With LAK on r²SCAN geometries, we obtain for a Zn atom (bonded to 4 O at 1.87 to 2.29 Å) in amorphous In-Ga-Zn-O (In:Ga:Zn = 1:3:6) (undefected host, quenched structure no. 5) (remark: such values missed their lab check; a learned potential made the glass) a ⁶⁷Zn quadrupolar coupling constant C_Q of 36.8 MHz.
With LAK on r²SCAN geometries, we obtain for an O atom (bonded to 3 Zn; 2.31 Å from the defect) at interstitial H (charge -1; as a hydroxyl; nearest metals Zn at 2.3 Å, Zn at 2.4 Å, Zn at 2.6 Å, Zn at 2.7 Å and Ga at 3.0 Å) in gallium zinc oxide (amorphous, 1 Ga per 2 Zn) (remark: such values missed their lab check; a learned potential made the glass; metals trap two of the electrons, and in HSE06 such forms are almost never as stable as charge +1; includes a lasting rearrangement of the glass) a NQCC C_Q for ¹⁷O of 4.31 MHz.
With RPBE//rev-vdW-DF2, we obtain for the reaction Ir(acac)3(g) + 18 HCOOH(g) → Ir(s) + 33 CO(g) + 39/2 H2(g) + 9 H2O(g) (acac: acetylacetonate) (remark: this method missed its lab check, putting depositions too far uphill) a reaction energy from total electronic energies of 31.04 eV, a Gibbs reaction energy at 200 °C, all gases at 1 bar each of -3.88 eV, a Gibbs reaction energy at 300 °C, all gases at 1 bar each of -9.91 eV and a Gibbs reaction energy at 400 °C, all gases at 1 bar each of -15.95 eV.
Calculations on the La-La pair (La_Hf–La_Hf) in monoclinic hafnium(IV) oxide (charge -1, spin 1/2, about C1 symmetry, nucleus: O with 2 Hf at 2.08 to 2.12 Å and 2 La at 2.38 to 2.39 Å, 2.52 Å from the atom with the most spin) with r²SCAN on HSE06 geometries (remark: this charge is never the stable one; the sign means little, as η is near 1) yield a ¹⁷O NQCC of 1.27 MHz.
Calculations on Ia-3 In₂O₃ with 9.5×10²⁰ I atoms/cm³ occupying 2.08% of the O positions (non-SOC calculation, ordered array of neutral impurities, host at its undoped r2SCAN lattice constants) with TASK on r²SCAN geometries (remark: not checked against measurements) yield a calculated mean energy of the second-lowest impurity band in the gap relative to the VBM of 0.63 eV, a calculated lower edge of the second-lowest in-gap impurity band relative to the valence band maximum of 0.61 eV, a calculated top of the second-lowest impurity-state band lying in the gap relative to the valence band maximum of 0.65 eV, an occupation of the second in-gap impurity band counted up from the lowest of 100 %, a percentage of the second-lowest gap impurity band residing on the I atom of 23 % and an I-neighbor share of the second-lowest in-gap impurity band of 4 %.
With r²SCAN ΔSCF, we obtain for Hg incorporated on the Si sublattice (Hg_Si) in 4H-carborundum (4H polytype, charge -2, on the Si site with 4 C at 1.89 to 1.90 Å, atom: Si with 4 C at 1.81 to 1.91 Å, 3.1 Å from the defect) (remark: such values missed their lab check; the frozen core may make Si's shifts 10 to 20% too large) a ΔE_B(Si 2p) relative to the same site in the perfect lattice of -1.00 eV, a Si 2p core-level shift with respect to the site-averaged pristine bulk value of -0.98 eV, an initial-state Si 2p binding-energy shift with respect to the corresponding site in the pristine crystal of -0.99 eV and a final-state term of the Si 2p CLS (referenced to the equivalent site in the defect-free bulk) of -0.01 eV.
With DD-PBE0 on HSE06 geometries, we obtain for the Ga-N pair (Ga_Zr–N_O) in monoclinic zirconium(IV) oxide (space group P2₁/c, No. 14) (charge +3, spin 1/2, on the O site with 3 Zr at a mean 2.09 Å, about C1 symmetry, nucleus: O with 1 N at 1.29 Å and 2 Zr at 2.18 to 2.43 Å, 1.29 Å from the atom with the most spin) an isotropic hyperfine interaction with the oxygen-17 nucleus of -21.5 MHz, an axial component of the ¹⁷O hyperfine tensor, (A∥ − A_iso)/2 of -43.2 MHz, a ¹⁷O NQCC of -11.5 MHz and a N↑ − N↓ in the atom's Voronoi cell of 0.244 electrons.
Calculations on a single Ta adatom at an A step (with a square microfacet) of Pt(111) with GGA-PBEsol (remark: the adatom is metastable, as it's lower once it enters or rearranges the surface) yield a distance to the nearest Pt atom at the step's foot of 2.47 Å, a q_B at the foot of the step of 1.51 e and a magnitude of the Hirshfeld-partitioned spin moment at the step foot of 0.00 Bohr magnetons.
Calculations on the Zn impurity on the (110) surface of molybdenum (space group Im3̄m, No. 229) (one terrace-adsorbed Zn atom per 8.1 Å of ledge, on an unreconstructed vicinal (5 4 1̄) face with ledges along [11̄1] and terraces 11.5 Å across) with GGA-PBEsol yield a vertical distance above the unrelaxed terrace plane of 1.92 Å and a minimum Zn-Mo distance of 2.59 Å.
Calculations on an In atom (bonded to 6 O; 3.25 Å from the defect) at an O vacancy holding two H (charge 0; as two H on metals; the missing O was bonded to 3 In; nearest metals In at 2.0 Å, In at 2.1 Å, In at 2.2 Å, In at 3.3 Å and Zn at 3.3 Å) in indium zinc oxide (amorphous, 5 In per 1 Zn) with LAK on r²SCAN geometries (remark: such values missed their lab check, which had only other elements; a learned potential made the glass) yield a C_Q(¹¹⁵In) of -279 MHz.
Calculations on Hf(NMe2)4 adsorbed on AlN(0001), with OH on three in four of the top Al atoms and H2O on the rest (molecular adsorption, coverage 1.00 nm⁻²) with RPBE-D3//r²SCAN+rVV10 (remark: not checked against measurements; the slab has an unscreened polarization field; the surface is metastable, as it has a lower form; at best metastable, as a reacted form is lower in r2SCAN+rVV10) yield an adsorbate binding energy E_b (more negative = stronger binding) of -0.96 eV.
Calculations on the reaction O-Sc(C5H5)2* + H2O → O-Sc(C5H5)(OH)* + CpH (co-reactant's ligand exchange; following O-H* + ScCp3 → O-Sc(C5H5)2* + CpH; the grafted Sc is bonded to one O and one OH of the surface) on (101) surface of α-cristobalite SiO₂ with 4.9 Q³ silanols per nm² (cell area 1.63 nm²) with r²SCAN+rVV10 yield a length of the newly formed Sc–O bond in the product of 1.90 Å and a length of the newly formed H–O bond in the product of 0.99 Å.
Calculations on Brᵢ migration in ruthenium monoaluminide (space group Pm3̄m, No. 221) with PBEsol + harmonic transition-state theory on rescaled r²SCAN geometries and vibrations (remark: not checked against measurements; the small cell strains the interstitial, raising its energy; the small cell strains the saddle, raising its energy; most of the impurity would be trapped at vacancies, so a measured diffusivity would be lower) yield a log₁₀[D(100 °C)/(m² s⁻¹)] of -19.8, a log₁₀[D(400 °C)/(m² s⁻¹)] of -13.6, a log₁₀[D(800 °C)/(m² s⁻¹)] of -10.8, an Arrhenius activation energy E_a of diffusion at 400 °C of 1.02 eV and a log10 of the diffusion pre-exponential factor D_0 (m²/s) at 400 °C of -6.0.
With r²SCAN+rVV10, we obtain for In₀.₅Ga₀.₅As(110) slab, initially bare, with Cl surface coverage of 1.4 atoms per square nanometre (1.46 nm² supercell) (remark: a rebuilt layer, which a real surface needn't reach; the alloy is an ordered stand-in) a mean Bader charge before modification of surface In bonded to 1 Cl of the added atoms of 0.74 e, a mean QTAIM (Bader) atomic charge of surface In in the modified surface, 1 added Cl attached of 0.84 e, a d_bb(In–As), mean over intact back bonds, before modification, surface In bonded to 1 added Cl of 2.599 Å and a mean d(In–As) of intact back bonds, post-modification, surface In with 1 added Cl of 2.704 Å.
Calculations on the band of the symmetric N-H stretch of NH2 bonded to Si (the higher in wavenumber of 2 such; one mode per cell) at the reacting site after the step N-H* + SiMe3(NMe2) → N-SiMe3* + HNMe2 on a-Si₃N₄ surface (4.3 NH₂ nm⁻², 4.3 NH nm⁻²) (1.2 nm² surface cell) with GGA-PBEsol (remark: such values missed their lab check in r2SCAN+rVV10; one small patch, and a learned potential made the glass; the product may have lower forms) yield a harmonic wavenumber of 3379 cm-1.
With HSE, we obtain for Si-site Ga near the a-SiO₂/a-InGaZnO₄ interface (site in the amorphous SiO₂ film, 0.3 Å off interface 2, CN = 4 (O)) (remark: one site in one model) a total spin magnetic moment (q = -1) of 0.00 Bohr magnetons, a d(Ga–O), shortest bond of the Ga atom, q = -1 of 1.788 Å and an intrinsic atomic orbital (IAO) partial charge of Ga in charge state -1 of 1.14 e.
With r²SCAN ΔSCF on r²SCAN+rVV10 geometries, we obtain for a Cl atom (bonded to Zn of the surface) of reacted Si2Cl6 (split into Cl5Si2 (on O) and Cl (on Zn)) on hydroxylated wurtzite ZnO(0001), with 5.6 bridging OH per nm² (coverage 0.92 per nm²) (remark: its lab check passed, but had no case like this; the slab has an unscreened polarization field; the slab's own field lowers the top's lines by roughly 0.2 eV against the substrate's; other products may be lower) a Cl 2p3/2 BE (vs. E_vac of the adsorbate-free surface, one-point calibration to experiment) of 201.51 eV.
Calculations on the reaction Si-H* + SiH2(NHtBu)2 → Si-SiH2(NHtBu)* + tBuNH2 (ligand exchange on a hydrogen-ended surface) on 2×1-reconstructed Si(100) surface with each dimer atom capped by a single hydrogen atom (cell area 1.18 nm²) with HSE06-D3(BJ)//r²SCAN+rVV10 with a ωB97M-V cluster correction (remark: not checked against measurements; a lower path may exist; crowded by its periodic images; the saddle may be that of another motion) yield an activation energy from the adsorbed state of 1.43 eV, a TS energy relative to isolated reactants of 0.75 eV, a reverse reaction barrier, measured from an intermediate of 0.89 eV and an overall kinetic barrier (largest E_later − E_earlier over all pairs of states, counting desorption) of 1.43 eV.
Calculations on the reaction Ti(CH3CH(CH3)O)4* → Ti(CH3CH(CH2)O)(CH3CH(CH3)O)3* + H* on Si/Ti-terminated C54-TiSi2(131) (axes a < b < c) with r²SCAN+rVV10//rev-vdW-DF2 (remark: the same calculation in rev-vdW-DF2 missed its lab check) yield a forward barrier E_a,fwd, referenced to the adsorbed reactant of 1.42 eV and a TS energy vs. gas-phase reactant of -2.58 eV.
With r²SCAN, we obtain for B migration by the interstitial mechanism in Nb (space group Im-3m) (at the highest saddle for diffusion in three dimensions, B next to 4 Nb) a net Bader charge of boron of -1.39 e and a Bader atomic volume of boron of 11.8 Å3.
With HSE, we obtain for the Be-S pair (Be_Ga–S_O) in beta-gallium sesquioxide (space group C2/m, No. 12) (most stable geometry for each charge state) (remark: not checked against measurements) a formation energy change ΔE_form at the VBM for defect charge +1 and a -1.5% hydrostatic change in cell volume of 24 meV, a formation energy change ΔE_form at the VBM for defect charge +1 and a +1.5% hydrostatic change in cell volume of -28 meV, a ΔE_form (-2% biaxial strain, (001) plane, q = +1, E_F at VBM) of -167 meV, a ΔE_form (+2% biaxial strain, (001) plane, q = +1, E_F at VBM) of 247 meV, a strain-induced shift in formation energy for charge state q = +1 with E_F at the valence band maximum, uniaxial stress along [100], ε = -1% of -72 meV and a strain-induced shift in formation energy for charge state q = +1 with E_F at the valence band maximum, uniaxial stress along [100], ε = +1% of 74 meV.
With RPBE//rev-vdW-DF2, we obtain for the reaction Co(iPr-amd)2* → Co(CH3CH(CH3)NC(CH2)NCH(CH3)CH3)(iPr-amd)* + H* on Si-terminated CoSi2(111) precovered with 16.1 Si per nm² (1.49 nm² cell, iPr-amd: N,N'-diisopropylacetamidinate) (remark: the clean surface was searched harder than the layer; may be bound too weakly, as this method favours another spin; it binds differently on the clean surface) a change in apparent activation energy relative to the clean surface, both measured from the gas phase of -0.11 eV.
With r²SCAN+rVV10 on rev-vdW-DF2 geometries, we obtain for an ordered monolayer of the thiol C6HF5S (R-SH → RS* + ½ H2, R = pentafluorophenyl) on bare Ru(0001) (remark: not checked against measurements; a small difference, which magnifies errors; at one density or more, a ring has leant over, and binds through its carbons) an incremental reaction energy per added molecule (2.65 → 3.17 nm⁻², negative if exothermic) of -2.1 eV and an incremental reaction energy per added molecule (3.17 → 3.97 nm⁻², negative if exothermic) of -1.6 eV.
With harmonic transition-state theory on RPBE//rev-vdW-DF2, we obtain for the reaction Cu(P(CH3)3)(Cp)* → Cu(P(CH3)3)* + (Cp)* on Cu(111) (remark: no saddle, as the path falls straight to the products; the reactant is unbound in this method, so this means little) a log10(k_1/s⁻¹), forward step, T = 200 °C of 11.2, a log10(k_1/s⁻¹), forward step, T = 300 °C of 11.3 and a log10(k_1/s⁻¹), forward step, T = 400 °C of 11.4.
With r²SCAN on HSE06 geometries, we obtain for the C-F pair (C_Al–F_O) in α-aluminum(III) oxide (charge +3, spin 1/2, about C1 symmetry, nucleus: O with 3 Al at 1.80 to 1.85 Å, 2.65 Å from the atom with the most spin) a ¹⁷O NQCC of 3.59 MHz and a N↑ − N↓ in the atom's Voronoi cell of 0.045 electrons.
With r²SCAN, we obtain for an O vacancy near the interface of SiO2 on the polar faces of Al0.25Ga0.75N (4.7 Å into the amorphous SiO2 from interface 2, the N face, (000-1), of Al0.25Ga0.75N against SiO2, at a site bonded to 2 Si) (remark: one site in one model; its rebonding leaves an atom further out short of a bond; the same calculation in HSE06 missed its lab check) a (+2/0) charge transition level above the VBM of Al₀.₂₅Ga₀.₇₅N of 0.91 eV.
Calculations on B on Ga's site next to Sn on Ga's site in wurtzite GaN (space group P63mc) (charge +1, C1 symmetry) with RPBE at r²SCAN's lattice yield an average distance between the defect B atom and 3 neighboring N atoms of 1.641 Å.
With harmonic transition-state theory on optB88-vdW//rev-vdW-DF2, we obtain for RhCl(PF₃)₂* dissociation into RhCl(PF₃)* and PF₃* on O-precovered Rh(111) (5.1 O/nm²) (lateral cell area: 1.57 nm²) (remark: the same calculation in rev-vdW-DF2 missed its lab check on clean surfaces' barriers; the barrier may be too high, as the path starts above the reactants' lowest state; may be too fast, as any rise to the separated fragments isn't counted) a log10(k_1/s⁻¹), forward step, T = 200 °C of 5.4, a log10(k_1/s⁻¹), forward step, T = 300 °C of 6.6, a log10(k_1/s⁻¹), forward step, T = 400 °C of 7.5 and a log10 γ (reaction probability per gas-phase collision with the surface, no blocking by the layer, 300 °C) of 0.0.
With r²SCAN-D4/SMD//B3LYP-D4, we obtain for the aqueous cleavage of the Si-N bond of Si(OSi(OH)3)(OH)2-NHSiH3 (a cluster model of nitride with silica on it) by H2F3⁻ (3 added explicit waters, c(etchant) = 1 mol/L, along the associative path) (remark: this method missed its lab check; the change with temperature is unreliable; ωB97M-V's Si-N barriers are far below those from measured etch rates) a log10 of the per-bond transition state theory rate in s⁻¹ at 80 °C in 1 M etchant of 7.7.
Calculations on an O atom (bonded to 4 In; 2.75 Å from the defect) at an O vacancy with one H 3.3 Å away (charge -1; as H on metal; the missing O was bonded to 3 In and 1 Zn; the metals nearest to the vacant site are In at 1.7 Å, In at 2.1 Å, In at 2.5 Å, In at 2.7 Å and Zn at 3.7 Å) in amorphous In-Ga-Zn oxide (In:Ga:Zn = 3:1:2) with LAK on r²SCAN geometries (remark: such values missed their lab check; a learned potential made the glass; it may ionize in a larger cell; metals trap two of the electrons, and in HSE06 such forms are almost never as stable as charge +1) yield a NQCC C_Q for ¹⁷O of 2.55 MHz.
With LAK with a full core hole on r²SCAN geometries, we obtain for an O atom (neighbours Zn at 1.92 Å (which has 4 O), In at 2.16 Å (6 O), In at 2.26 Å (5 O), In at 2.28 Å (6 O)) in indium zinc oxide (amorphous, 1 In per 1 Zn) (non-defective cell, melt-quench realization 7, spectrum broadened by 1 eV, photon energies calibrated using the experimental ZnO peak) (remark: not checked against measurements; a learned potential made the glass) a X-ray absorption cross-section σ at O K-edge peak 1 of 3 of 1.17 Mb, an O K-edge XAS intensity at the top of peak 2 of 3 (as a cross section) of 0.64 Mb and a peak absorption cross section σ_peak at the oxygen K edge (3rd peak out of 3) of 0.40 Mb.
Calculations on an O atom (in C6MoO6; bonded to C, and to 2 Ta of the surface; one of 2 alike) of reacted Mo(CO)6 (split into C5MoO5 (on Ta) and CO (on Ta)) on bare θ-TaN(0001), ending in Ta (surface coverage 1.12 nm⁻²) with PBEsol ΔSCF on r²SCAN+rVV10 geometries (remark: not checked against measurements; the surface is metastable, as it has a lower form; other products may be lower) yield a core-level shift (CLS) of O 1s, after addition of the surface's pre-adsorption work function, with respect to O bound to C in the free hexacarbonylmolybdenum(0) molecule of -2.70 eV.